the reaction AlH3(N(CH3)3)* → AlH3* + N(CH3)3* on Mo(110) precovered with 2.9 (CH3)3CN per nm², 1.75 nm² cell by harmonic transition-state theory on r²SCAN+rVV10//rev-vdW-DF2 (remark: the same calculation in rev-vdW-DF2 missed its lab check on clean surfaces' barriers; it may split as it lands; only an estimate, as no saddle converged; may be too fast, as any rise to the separated fragments isn't counted) → log10(k1/s⁻¹), forward step, T = 200 °C 1.2, log10(k1/s⁻¹), forward step, T = 300 °C 3.6, log10(k1/s⁻¹), forward step, T = 400 °C 5.4
amorphous In-Ga oxide (In:Ga = 1:2), O atom (bonded to 2 In and 1 Ga at 1.79 to 2.11 Å), defect-free, quenched sample 5 by HSE06 on r²SCAN geometries (remark: such values missed their lab check; a learned potential made the glass) → ¹⁷O quadrupolar coupling constant C_Q 3.85 MHz
hexagonal GaN, Feᵢ, net spin 4 μB at charge +2 and 3 μB at charge +1 by DD-r²SCAN (remark: such barriers missed their lab check, and real ones can be far lower) → classical electron capture barrier at charge +2 from the configuration coordinate diagram 0.36 eV, Marcus electron-capture barrier, q = +2 0.36 eV, Marcus hole-capture barrier, q = +1 0.68 eV
rutile TiO₂ in #136, Mn_Ti, net spin 4 μB at charge -1 and 5 μB at charge -2 by HSE06 (remark: the carrier changes its orbital on the way; depends on the cell's size; from an extrapolated curve; such barriers missed their lab check, and real ones can be far lower) → classical electron capture barrier at charge -1 from the configuration coordinate diagram 0.01 eV